[optB88-vdW] HfCl4 adsorbed on bare C54-TiSi2(001), coverage 0.64 per nm², intact (remark: partly dissociated, with a bond stretched by over 18%; the thin slab distorts; the surface is metastable, as it has a lower form): shortest bond length between an Hf atom of the adsorbate and an Si atom of the surface = 2.63 Å